Calculated properties

When Hf on Ga's site next to interstitial O in β-Ga2O3 (space group C2/m) (in its lowest form at each charge) is calculated with r²SCAN (remark: not checked against measurements), the relaxation volume at charge +1, Fermi level at the top of the valence band is 14.4 Å^3, the trace of the relaxation volume tensor for q = +1, EF at the CBM is 21.6 Å^3, the formation energy shift per percent of tensile biaxial (001) strain, q = +1, at EF = EV is -205 meV/% and the dE_f/dε (uniaxial stress ∥ [100], tensile ε > 0, q = +1, EF = E_VBM) is -21 meV/%.

We ran RPBE//r2SCAN+rVV10 on the reaction HCl(g) → Cl(surface) + 1/2 H2(g) on initially clean RuAl(110) after adsorption of 16.0 Cl atoms per nm² (1.00 nm² surface cell) (remark: r2SCAN+rVV10 missed its lab check; a rebuilt layer, which a real surface needn't reach; r2SCAN+rVV10's magnetism here may be an artefact) and found that its integral reaction energy at this coverage, averaged from zero coverage is -0.53 eV.

When the aqueous cleavage of the Si-O bond of Si(NH2)3-OSiH3 (a cluster model of silicon oxynitride) by HO2⁻ (keeping its O-O bond) (associative pathway, 3 additional explicit waters, etchant concentration 1 mol/L) is calculated with ωB97M-V/C-PCM//B3LYP-D4 (remark: this method missed its lab check; probably overstates the barrier, as another protonated group would leave first), the Gibbs free energy barrier at 25 °C (largest rise from the reactants or any preceding minimum) is 71.2 kJ mol⁻¹ and the common logarithm of the transition-state theory (TST) rate per bond per second in 1 molar etchant at 25 °C is 0.3.

When the SiF₃-NHSi(NH₂)₃ + H2O reaction in aqueous solution (Si–N cleavage, silicon nitride cluster model) (pure water, 3 explicit water molecules added, via the associative pathway) is calculated with r2SCAN-D4/SMD//B3LYP-D4 (remark: this method missed its lab check; the change with temperature is unreliable; ωB97M-V's Si-N barriers are far below those from measured etch rates), the log10 of the Eyring rate constant per bond (s⁻¹) in pure water at 80 °C is 6.3 and the log10 of the Eyring rate constant per bond (s⁻¹) in pure water at 160 °C is 7.2.

When the ligand transfer F* + Ga(NMe2)3 → NMe2* + GaF(NMe2)2, which hands NMe2 to a top La atom (originally bonded to 9 F) on LaF3(0001) (1.33 nm² cell) is calculated with ωB97M-V//r2SCAN+rVV10 (remark: not checked against measurements), the adsorption energy of the reactant in the initial state, negative when bound is -1.90 eV, the net reaction energy including product desorption, relative to the separated reactants is 1.17 eV, the reaction energy from the separated reactants to the adsorbed products, before desorption is -0.26 eV and the desorption energy of the product molecule is 1.42 eV.

When a Cl atom (in AlCl2; bonded to Al, and to Hf of the surface; accepting an H bond from O) of reacted AlCl3 (split into AlCl2 (on Hf and O) and Cl (on Hf)) on hydroxylated m-HfO₂(001) slab with 7.6 bridge-bonded OH per nm² of surface (coverage = 0.95/nm2) is calculated with r2SCAN+rVV10 (remark: other products may be lower), the internuclear distance of the chlorine-aluminum bond is 2.30 angstrom, the adsorbate–substrate bond distance d(Cl–Hf) is 2.68 angstrom, the H-bond distance as acceptor, measured to the H on the donor O is 2.45 angstrom and the height relative to the topmost heavy atom of the surface before adsorption is 1.3 angstrom.

When Rh diffusing by the vacancy mechanism in AlTiN₂ (space group I4₁/amd, no. 141) (atomically ordered alloy, impurity substituting for nitrogen and paired with a vacant nitrogen site) is calculated with PBEsol on r2SCAN geometries (remark: the same calculation in r2SCAN missed its lab check), the diffusion activation energy at constant vacancy concentration is 2.64 eV.

When the SiH₃Cl* → SiH₂Cl* + H* step on PtSi(011) with Si termination, axes b < a < c, and 17.7 Pt per nm² preadsorbed (surface cell area 1.58 nm²) is calculated with harmonic transition-state theory on rev-vdW-DF2 (remark: this method missed its lab check on clean surfaces' barriers; an adsorbed state may be short-lived; the path may rise further; only an estimate, as no saddle converged; further bonds break past the saddle), the log10 kb (s⁻¹ per site, unit coverages) at 300 °C is 2.1.

When a Ti substitutional on Si next to a H interstitial in 4H-SiC (at a cubic (k) Si lattice site, total spin moment 0 μB in the +1 charge state and 1 μB in the 0 charge state) is calculated with r²SCAN (remark: one charge is never the lowest (negative U); such values missed their lab check), the E(q = +1, Req of q = 0) − E(q = +1, Req of q = +1) is 0.62 eV and the E(q = 0, Req of q = +1) − E(q = 0, Req of q = 0) is 0.52 eV.

When a Ge atom (bonded to 2 Si at 2.41 to 2.49 Å and 1 Ge at 2.47 Å; 2.0 Å from the defect's centre; 6.2 Å into the Si0.5Ge0.5 from the interface) at a Ge vacancy (charge -1; spin moment 1 μB; 4.9 Å into the Si0.5Ge0.5 from the interface) in a stack of pseudomorphic Si0.5Ge0.5 on Si(001) is calculated with HSE (remark: one small model of the interface), the IAO-derived net atomic charge q(Ge) in the ground state is -0.19 e.

We ran HSE on C in place of O with additional F near the interface of amorphous SiO₂ atop amorphous InGaZnO₄ in model 2 (3.7 Å deep in a-InGaZnO₄, measured from interface 1) (remark: one site in one model; includes a wider rearrangement of the stack; an unsure charge correction; not checked against measurements) and found that its passivation reaction energy referenced to F₂ molecules, with the Fermi level at mid-gap of amorphous InGaZnO₄ (negative = exothermic) is -2.97 eV and its reaction energy of passivation by HF with release of 1/2 H₂, Fermi level at midgap of amorphous InGaZnO₄ (negative = exothermic) is -0.07 eV.

When wurtzite Al₀.₆₇Sc₀.₃₃N alloyed with Hf at 8.33% of the metal sites and C at 8.33% of the non-metal sites (relaxed lattice parameters and positions (zero stress), one Al₂₈Sc₁₆Hf₄C₄N₄₄ SQS, no configurational averaging) is calculated with r²SCAN (remark: the same calculation in r2SCAN+rVV10 missed its lab check), the kt² is 24.1 %.

When a C atom (in C9H23HfN2O; bonded to 3 H and N; 3.9 Å above the adsorbate-free surface's top heavy atom) of the adsorbed product of the step O-Hf(NEtMe)3* + iPrOH → O-Hf(NEtMe)2(OiPr)* + HNEtMe (earlier: Hf(NEtMe)4 binds at O-H and loses NEtMe as HNEtMe) on α-cristobalite SiO2(101) with 4.9 single silanols per nm² (coverage 0.61 per nm²) is calculated with HSE06 ΔSCF on r2SCAN+rVV10 geometries (remark: not checked against measurements; the product may have lower forms), the carbon 1s core-electron binding-energy shift relative to C bonded to 3 H and N in gaseous Hf(NEtMe)4, averaged over 4 such atoms is -0.18 eV.

We ran rev-vdW-DF2 on the reaction SiI3OH* → SiI3* + OH* on Si-terminated hexagonal MoSi2(10-11) (remark: the surface itself rearranges) and found that its TS O···Si distance (bond cleavage) is 1.74 angstrom, its TS imaginary mode frequency with a frozen slab (absolute value) is 89 cm^-1, its net Bader charge of the adsorbate at the transition state is -0.24 e and its ZPE(TS) − ZPE(reactant state) is -0.01 eV.

When Ir(cyclo[CCHCHCHCH])(C₂H₄)₂ on Ir(100) is calculated with r2SCAN+rVV10//rev-vdW-DF2 (remark: the same calculation in rev-vdW-DF2 missed its lab check; an adsorbate's ring lies on the surface, and has nearly left its metal), the energy of formation from Ir(s), CH₄(g) and H₂(g) is 6.91 eV.

When the Hf–Hg pair (neutral atoms, isolated) (lowest-lying electronic state obtained) is calculated with scalar-relativistic r2SCAN, the HOMO energy at 0.45 Å is -3.70 eV, the HOMO energy at 0.5 Å is -3.55 eV, the HOMO energy at 0.6 Å is -3.61 eV, the HOMO energy at 0.7 Å is -3.81 eV, the HOMO energy at 0.8 Å is -4.30 eV and the HOMO energy at 0.9 Å is -3.98 eV.

We ran HSE06 ΔSCF on an As atom (bonded to 1 As at 2.52 Å and 2 Ga at 2.52 to 2.55 Å; 1.5 Å from the defect's centre; 0.8 Å into the GaAs from the interface) at an As dangling bond (backed by two Ga) with added Cl (charge 0; 0.5 Å into the GaAs from the interface) in a stack of Al2O3 on As-terminated GaAs(001) (remark: atoms' shifts narrowly missed their lab check; one small model of the interface; the passivant doesn't stay bonded at the defect; the defect has rebonded away from its first site) and found that its As 3d core-level shift (CLS) from the mean binding energy inside the GaAs in the absence of the defect is 0.25 eV.

We ran harmonic transition-state theory on optB88-vdW//rev-vdW-DF2 on the reaction Rh(C2H4)2(acac)* + O* → Rh(C2H4)2* + CH3C(O)2CHC(CH3)O* on Rh(111) precovered with 7.6 O per nm² (1.57 nm² cell, acac: acetylacetonate) (remark: the same calculation in rev-vdW-DF2 missed its lab check on clean surfaces' barriers; the layer has a lower arrangement that the search missed; the barrier may be too high, as the path starts above the reactants' lowest state; the layer rearranges into a higher form than its reference, and a lower one may exist; the search may have missed a lower arrangement of the layer; the barrier may be too low, as DFT didn't follow the whole path; DFT didn't follow the whole path; may be too fast, as any rise to the separated fragments isn't counted) and found that its log₁₀(k1/s⁻¹), forward step, per site with θ = 1 for each adsorbed reactant, T = 200 °C is -8.8, its log₁₀(k1/s⁻¹), forward step, per site with θ = 1 for each adsorbed reactant, T = 300 °C is -5.2 and its log₁₀(k1/s⁻¹), forward step, per site with θ = 1 for each adsorbed reactant, T = 400 °C is -2.7.

When a Mo atom (in Cl2Mo; bonded to 2 Cl, and to 3 Ta of the surface) of reacted MoCl5 (split into Cl2Mo (on Ta) and 3 × Cl (on Ta)) on bare θ-TaN(0001), ending in Ta (coverage = 1.12/nm2) is calculated with PBEsol ΔSCF on r2SCAN+rVV10 geometries (remark: not checked against measurements; the surface is metastable, as it has a lower form; other products may be lower; less sure for a transition metal in a compound), the vacuum-referenced Mo 3d5/2 binding-energy shift from Mo bonded to 6 C in gas-phase molybdenum hexacarbonyl (using the adsorbate-free surface's work function) is -2.38 eV.

We ran DD-PBE0 on V_O in a-In-Ti-O (In:Ti = 5:1) (mean value over the sites) (remark: a learned potential made the glass; leaves out levels buried in the valence band, so may be too shallow; some of its traps are shallow in r2SCAN, and may ionise in a larger cell) and found that its occupied KS defect level relative to the CBM, charge state 0 is -1.73 eV.

When a P substitutional on Si next to an Y substitutional on Hf in hafnon (HfSiO₄) (ground-state configuration in each charge state) is calculated with HSE (remark: not checked against measurements), the relaxation volume in charge state 0 is 6.7 Å^3, the rate of change of formation energy with (001) in-plane biaxial tensile strain at charge 0 is -181 meV/% and the strain coefficient of the formation energy for uniaxial stress along [100], tension positive, charge state q = 0 is -86 meV/%.

When an O atom (bonded to 3 Ga; 2.90 Å from the defect) at interstitial H (charge -1; as H on metal; nearest metals Ga at 1.7 Å, Zn at 1.7 Å, Zn at 2.7 Å, Ga at 3.3 Å and Ga at 3.3 Å) in a-InGaZnO₄ is calculated with r²SCAN (remark: not checked against measurements; a learned potential made the glass; usually not the lowest form at this charge; includes a lasting rearrangement of the glass; without the cell's charged background, about 0.2 eV higher per unit of positive charge; with the core hole its sign may differ), the initial-state O 1s core-level binding energy shift relative to the O average in the defect-free film is 0.09 eV and the initial-state O 1s core-level binding energy shift relative to the same atom in the defect-free structure is -0.36 eV.

We ran HSE on a Cl substitutional on O next to a Sc substitutional on Zr in monoclinic ZrO₂ (charge +1, spin 1/2, on the O site with 3 Zr at a mean 2.09 Å, about C1 symmetry, nucleus: Zr with 7 O at 2.06 to 2.26 Å, 2.26 Å from the atom with the most spin) (remark: this charge is never the stable one; the isotropic part lacks core polarization) and found that its b(⁹¹Zr) (axial hf coupling, A∥ = a + 2b) is 0.38 MHz.

We ran r2SCAN+rVV10 on the etch step (*N)(*O)2Si(OH) + H2O(g) → (*N)(*O)Si(OH)2 + *OH (H2O breaking the Si-O back bond) on amorphous Si₂N₂O with 1.7 × 10¹⁴ NH₂/cm², 3.4 × 10¹⁴ OH/cm² and 3.4 × 10¹⁴ NH/cm² (Si site with initial Si-O bond lengths of 1.62, 1.63 and 1.63 Å and Si-N of 1.71 Å, cleavage of the 1.63 Å bond, 1.18 nm² surface cell) (remark: its edge-sharing tetrahedra may be unusually reactive; one patch of a glass that a learned potential made; one site of one small amorphous model; the surface is metastable, as it has a lower form) and found that its zero-point energy correction to the reaction energy relative to the separated reactants is 0.09 eV.

When randomly distributed substitutional Ni on Ta sites in Ta (space group Im-3m, no. 229) (concentration of 3.0 per 100 host sites, no thermal vibrations, isotropic average) is calculated with LDA + Kubo-Greenwood on PBEsol geometries, the ρ_res is 11.5 uOhm cm and the concentration-normalised residual resistivity of the defects is 3.8 μΩ cm per % of sites.

We ran r2SCAN-D4//ωB97X-D3(BJ) (ωB97X-V for some structures) on a gas-phase ligand-exchange intermediate (reactants WH(O)F₃ + BH₃, products WH₂(O)F₂ + BH₂F) (singlet state, old and new bonds both present) (remark: not checked against measurements) and found that its enthalpy at 298 K with respect to the infinitely separated reactants is -58.6 kJ mol⁻¹.

When a Cu substitutional on Zn next to a Mg substitutional on Zn in B4 ZnO (charge +1, spin 1, about C1 symmetry, nucleus: Cu with 4 O at 1.89 to 1.90 Å, part of the defect and with the most spin) is calculated with HSE (remark: transition-metal guests' couplings missed their lab check; the orbital term is left out, and may be large), the ⁶³Cu anisotropic hyperfine constant b (A∥ = a + 2b) is 41.8 MHz.

We ran HSE06-D3(BJ)//r2SCAN+rVV10 on the etch step *AlCl2 + HCl(g) → *AlCl2-Cl + H (on 1 O) (HCl splitting its H-Cl bond; once the site has reacted with 2 HCl) on adsorbate-free amorphous Al₂O₃ (at a site with one Al that starts bonded to O at 1.84, O at 1.87, O at 1.90, Cl at 2.12 and Cl at 2.39 Å, 1.11 nm² cell) (remark: one patch of a glass that a learned potential made) and found that its theoretical HOMO–LUMO gap of the thin slab before the step, including surface states is 4.60 eV, its E_HOMO − E_vac of the slab before reaction is -8.25 eV, its lowest unoccupied level of the slab relative to the vacuum level before reaction is -3.65 eV, its theoretical transition-state bandgap of the thin slab with surface states is 4.60 eV and its theoretical bandgap of the thin slab with surface states in the adsorbed-product configuration is 4.67 eV.

When a Si substitutional on La in hexagonal La₂O₃ (charge +1, nearly C3v symmetry, local vibrational mode: the 2nd highest of 3, mostly of atoms other than the defect's Si) is calculated with HSE06 at r2SCAN's lattice (remark: its lab check passed, but had no case like this), the harm. freq. is 811 cm^-1.

We ran HSE06-D3(BJ)//r2SCAN+rVV10 with a ωB97M-V cluster correction on the etch step (*N)2SiCl2 + HCl(g) → (*N)SiCl3 + *NH (HCl breaking the Si-N back bond; once the site has reacted with 1 HCl; the site also has a dative bond to *NH2) on (0001) face of beta-Si₃N₄ bearing 6.0 chlorine atoms and 6.0 NH groups per square nanometer (1.50 nm² surface cell) (remark: r2SCAN+rVV10 missed its lab check on barriers; a barrierless path may exist; a higher saddle may lie on the way; includes the relief of any strain from the step before; other bonds change too; the saddle covers only a later part of the step; the saddle covers only part of the step) and found that its ΔE‡_rev is 3.30 eV.

When XeF2 adsorbed on bare rutile TiO2(110) (coverage 0.87 per nm², intact) is calculated with r2SCAN+rVV10 (remark: at best metastable, as a reacted form is lower in r2SCAN+rVV10), the substrate deformation energy E_def,sub is 0.16 eV, the molecular deformation energy on adsorption is 0.08 eV, the interaction energy between the deformed adsorbate and the deformed surface is -1.20 eV, the non-local dispersion part of the adsorption energy is -0.26 eV, the ΔE_ZPE on adsorption is 0.02 eV and the highest-frequency harmonic mode of the adsorbate is 564 cm^-1.

When the etch step CF4(g) → CF3 (on 3 W) + F (on 1 W) (CF4 breaking its C-F bond) on clean tungsten-terminated WC(0001) surface (0.88 nm² surface cell) is calculated with r2SCAN+rVV10, the atomic charge of the reacting W atom at the transition state from Bader analysis is 1.08 e, the atomic charge of the reacting C atom at the transition state from Bader analysis is 2.21 e and the atomic charge of the reacting F atom at the transition state from Bader analysis is -0.67 e.